First-principles data

At the rev-vdW-DF2//r2SCAN+rVV10 level, the reaction O-SnCl3* + H2O → O-SnCl2(OH)* + HCl (co-reactant's ligand exchange; following O-H* + SnCl4 → O-SnCl3* + HCl; the grafted Sn is bonded to one O and one OH of the surface) on hydroxylated bixbyite In2O3(111) with 3.4 bridging OH/nm² (1.78 nm² cell) (remark: not checked against measurements) shows a binding energy before reaction (negative if bound) of -0.94 eV, an E(separated products) − E(separated reactants) of 0.52 eV, a pre-desorption reaction energy, from separated reactants to adsorbed products of 0.09 eV and a desorption energy of the volatile product of 0.43 eV.